{"formula": "reduced-density amorphous InGaZnO₄ (ρ = 5.53 g cm⁻³)", "case": "Zn atom (bonded to 4 O; 3.24 Å from the defect) at interstitial H (charge +1; as a hydroxyl; nearest metals Zn at 2.5 Å, In at 2.6 Å, Zn at 2.6 Å, Ga at 2.7 Å and Zn at 2.9 Å)", "xc": "r2SCAN", "remark": "such values missed their lab check; a learned potential made the glass; the structure isn't a minimum in HSE06; includes a lasting rearrangement of the glass", "quadrupole coupling C_Q of ⁶⁷Zn [MHz]": 20.2, "field-gradient asymmetry η": 0.52}